Simulation summary

Compound, System, Functional, Remark, Result
ClF adsorbate on the (101) surface of α-cristobalite SiO₂ with a single silanol coverage of 4.9 per nm², associative (non-dissociative) adsorption at 0.61 nm⁻², r2SCAN+rVV10, -, "shortest Cl_ads–O_surf bond distance 2.25 Å; shortest O-H···F hydrogen bond length, from surface H to acceptor F 1.90 Å; largest-magnitude change in Cl-F bond length on adsorption (signed) 0.067 Å"
atomic chlorine adsorbed on the AlN(101̄0) surface with one OH on each topmost Al atom and one H on each topmost N atom, θ = 1.08 nm⁻², r2SCAN+rVV10, "the surface is metastable, as it has a lower form", "shortest Cl_ads–O_surf bond distance 2.38 Å; shortest O-H···Cl hydrogen bond length, from surface H to acceptor Cl 2.37 Å"
Cl₂ adsorbed on the amorphous InGaZnO₄ surface carrying 6.9 OH per square nanometre, associative (non-dissociative) adsorption at 0.86 nm⁻², r2SCAN+rVV10, "one small patch, and a learned potential made the glass; the surface is metastable, as it has a lower form", "shortest Cl_ads–O_surf bond distance 2.24 Å; shortest O-H···Cl hydrogen bond length, from surface H to acceptor Cl 2.30 Å; largest change in Cl–Cl bond distance upon adsorption 0.118 Å"
Si(100)-(2×1) with one OH and one H on each dimer (OH all on the same side of the row) and adsorbed ClF₃, associative (non-dissociative) adsorption at 0.85 nm⁻², r2SCAN+rVV10, "at best metastable, as a reacted form is lower in r2SCAN+rVV10", "shortest Cl_ads–O_surf bond distance 2.27 Å; shortest O-H···F hydrogen bond length, from surface H to acceptor F 1.87 Å; largest-magnitude change in Cl-F bond length on adsorption (signed) 0.115 Å"